{"formula": "As2 In7 Sb5", "sg": "P1, No. 1", "case": "point defect Sbᵢ[0], 42-site supercell", "xc": "PBEsol", "computed energy of the lowest unoccupied state relative to the highest occupied state [eV]": 0.000}